Simulation summary

aqueous conversion of [Zn(C3H2O4)(OH)(H2O)3]⁻ (distorted trigonal bipyramidal, singlet, ligand bound by 1 carboxyl O) to [Zn(C3H2O4)(OH)(H2O)2]⁻ (tetrahedral, singlet, ligand bound by 1 carboxyl O), balanced by liquid water; ligand, in any protonation state: malonate by PBE0-D3(BJ)/SMD//B3LYP-D4 with no outer waters (remark: not checked against measurements) -> standard-state Gibbs free energy change (25 °C) -11.2 kJ/mol
gas-phase dissociation NiH(acac)⁻ → NiH + acac⁻, acac: acetylacetonato by ωB97M-V//ωB97X-D3(BJ) (remark: not checked against measurements) -> energy change on dissociation at 0 K 1.98 eV
cyclo[CH2CH2CH2CH2CH2]* → cyclo[CH2CH2CH2CH2CH]* + H* on Al/Ni-terminated NiAl(110) by RPBE//rev-vdW-DF2 (remark: the reactant is unbound in this method, so this means little) -> activation barrier relative to the adsorbed reactant 1.64 eV
Li/Ta co-substituted wurtzite AlN with cation-site fractions of 4.17% Li and 4.17% Ta, fully relaxed Al44Li2Ta2N48 supercell, one special quasi-random structure by HSE06 hybrid DFT (remark: the same calculation in r2SCAN+rVV10 missed its lab check) -> electromechanical coupling factor kt² 9.7 %
rhombohedral LiNbO3 [R3c], Cu at the Li position by DD-RSH-CAM (remark: less sure for a partly filled d or f shell; the carriers may be the host's own; a charge may not be stable; this method missed its lab check) -> transition level ε(4+/3+) measured from the VBM 0.90 eV, transition level ε(4+/3+) measured down from the CBM 5.39 eV, transition level ε(3+/2+) measured from the VBM 1.30 eV, transition level ε(3+/2+) measured down from the CBM 4.99 eV
HN(CH3)2 adsorbed on the Hf/N termination of HfN(100) by optB88-vdW//rev-vdW-DF2 (remark: the same calculation in rev-vdW-DF2 missed its lab check on binding energies; the program warned about an electronic state) -> harmonic Gibbs free energy of adsorption at 10 Pa and 200 °C -0.02 eV, harmonic Gibbs free energy of adsorption at 10 Pa and 300 °C 0.23 eV, harmonic Gibbs free energy of adsorption at 10 Pa and 400 °C 0.48 eV
charge-compensated Sr-doped tetragonal Hf0.25Zr0.75O2 (P42/nmc) with Sr on 3.12% of cation sites and vacancies on 1.56% of O sites, fully relaxed Zr24Hf7SrO63 supercell, one special quasi-random structure by r2SCAN meta-GGA (remark: not checked against measurements; the tetragonal cell is distorted, and is tetragonal only on average) -> mean optical dielectric constant 4.94
adsorbed Ti atom (Ti_ad) on free-standing monolayer 1T-PtS2 by rev-vdW-DF2 (remark: the same atoms are lower as another defect; not checked against measurements) -> formation energy of the neutral defect relative to hcp Ti -0.03 eV
gas-phase addition reaction of MoOCl4 with BH3 giving MoH(BH2O)Cl4 by transition-state theory with Eckart tunneling on ωB97M-V//ωB97X-D3(BJ) (remark: not checked against measurements; one step's saddle wasn't found in DFT; may be far slower at low pressure) -> log10 P_rxn (per collision, T = 100 °C, high-pressure limit) -5.9, log10 P_rxn (per collision, T = 200 °C, high-pressure limit) -5.4, log10 P_rxn (per collision, T = 300 °C, high-pressure limit) -5.2, log10 P_rxn (per collision, T = 400 °C, high-pressure limit) -4.9
amorphous SiO2 with 4.1 OH per nm², reaction [C2H3O2]* + Hf(MeCp)2Me(OMe) → Me* + [C2H3O2]Hf(MeCp)2(OMe) (Hf(MeCp)2Me(OMe) = methoxo(methyl)bis(methylcyclopentadienyl)hafnium) at a full inhibitor layer of acetic acid (bound by AcOH + OH* → C2H3O2* + H2O; 3.4 per nm²), less one molecule per cell,, 1.45 nm² cell by ωB97M-V//r2SCAN+rVV10 (remark: not checked against measurements; one patch of a glass that a learned potential made; the slab has a lower form) -> final-state energy with products adsorbed, relative to reactants at infinite separation -1.54 eV
non-crystalline Ga2O3, Ga atom (bonded to 4 O; to 5 O without the defect; 2.38 Å from the defect) at an O vacancy holding two H (charge +2; as one H on metal and a hydroxyl; the missing O was bonded to 3 Ga; nearest metals Ga at 1.8 Å, Ga at 1.9 Å, Ga at 2.4 Å, Ga at 3.1 Å and Ga at 3.5 Å) by HSE06 on r2SCAN geometries (remark: such values missed their lab check; a learned potential made the glass) -> ⁷¹Ga NMR quadrupolar coupling parameter C_Q 55.0 MHz
the aqueous equilibrium C4H5O4⁻ ⇌ C4H4O4²⁻ + H⁺, ligand, in any protonation state: succinate by ωB97M-V/SMD//B3LYP-D4 with 12 explicit outer waters (remark: the method's mean absolute error on like measurements is 1.1 log units) -> pK_a at 25 °C 4.6, ΔrG° at 25 °C 26.5 kJ/mol
a-InGaZnO (In:Ga:Zn = 2:2:1), O atom (bonded to 3 In and 1 Zn at 2.09 to 2.26 Å), defect-free, melt-quenched sample 4 by r2SCAN with semicore states (remark: such values missed their lab check; a learned potential made the glass; the sign means little, as η is near 1) -> ¹⁷O NMR quadrupolar coupling parameter C_Q -1.87 MHz
amorphous Ga-Zn mixed oxide with a molar Ga-to-Zn ratio of 1:1, Ga atom (bonded to 4 O at 1.84 to 1.92 Å), defect-free, melt-quenched sample 2 by r2SCAN meta-GGA (remark: such values missed their lab check; a learned potential made the glass) -> ⁷¹Ga NMR quadrupolar coupling parameter C_Q 19.4 MHz, quadrupolar asymmetry parameter ηQ 0.64
non-polar orthorhombic (Pbcn) HfO2 with Al on 6.25% of the cation sites, compensating vacancies on 1.56% of the O sites and uncompensated vacancies on 1.56% of the O sites, fully relaxed Hf30Al2O62 supercell, one special quasi-random structure by r2SCAN meta-GGA (remark: not checked against measurements) -> ΔE relative to the polar Pca2_1 phase 36.0 meV per formula unit
single Cl atom on freestanding pristine 1L h-BN, at the transition state for permeation by r2SCAN+rVV10 (remark: bonds of the sheet break open; within the noise) -> harmonic wavenumber of the guest with the sheet held still (3rd highest mode, negative if imaginary) -83 cm-1